BaSrPb4As4 (P2/m, monoclinic); optB88-vdW; bulk modulus K 29 GPa
SrMgZn2Ga (Imm2); PET-OMAD-S (machine-learned potential); bulk modulus K 46 GPa
In4PAsSb2 (P-4m2, tetragonal); DFT (PBEsol); bulk modulus K 50 GPa
Ga4InN5 (Immm, orthorhombic); DFT (PBEsol); bulk modulus K 215 GPa
NbMo (Fd-3m, cubic); HSE03; bulk modulus K 235 GPa
Cs3RbAuI2Cl (Pm, monoclinic); DFT (PBEsol); bulk modulus K 11 GPa
AgCuNi2O4 (P-6m2, hexagonal); DFT (r2SCAN); bulk modulus K 168 GPa
Rb2CaBr2I2 (I4/mmm, tetragonal); DFT (PBEsol); bulk modulus K 15 GPa
LaHSe2 (P21/m); SevenNet-0 (machine-learned potential) (remark: doubtful: the cell is unstable against strain in DFT); bulk modulus K 26 GPa
NbRh2Cu (Fm-3m, cubic); hybrid DFT (HSE06); bulk modulus K 239 GPa
Sr2AgMg (Amm2); DFT (PBEsol); bulk modulus K 24 GPa
Rh2AgCu3 (P4/mmm, tetragonal); SevenNet-l3i5 (machine-learned potential) (remark: doubtful: it relaxed to a cell whose proportions differ from the given one's by over 8%); bulk modulus K 162 GPa
ZrSc3Mo6Cr2 (R3m, rhombohedral); MACE-MPA-0 (machine-learned potential); bulk modulus K 145 GPa
K2LiF3 (C2/c, monoclinic); DFT (PBEsol); bulk modulus K 31 GPa
Sr2RuN2 (I4/mmm, tetragonal); PET-MAD-S 1.6 (machine-learned potential); bulk modulus K 67 GPa
Zr2RuIn (P4/mmm, tetragonal); PET-MAD-S 1.6 (machine-learned potential); bulk modulus K 99 GPa
Be4CdTe5 (I-4m2, tetragonal); DFT (r2SCAN); bulk modulus K 55 GPa
In3ScAl2Sb6 (Pmm2); DFT (r2SCAN); bulk modulus K 47 GPa
Hf3CN (R3m); MACE-MPA-0 (machine-learned potential); bulk modulus K 188 GPa
LiSeAsS (Pm, monoclinic); hybrid DFT (HSE06); bulk modulus K 31 GPa
LaAuCdSb2 (P3m1, trigonal); PET-MAD-S 1.6 (machine-learned potential); bulk modulus K 50 GPa
Be5CdTe6 (P31m, trigonal); PET-OMAD-S (machine-learned potential); bulk modulus K 54 GPa
AuLi4 (I4/mmm, tetragonal); hybrid DFT (HSE06); bulk modulus K 24 GPa
MoAl (P4/nmm, tetragonal); PET-OMAD-S (machine-learned potential); bulk modulus K 171 GPa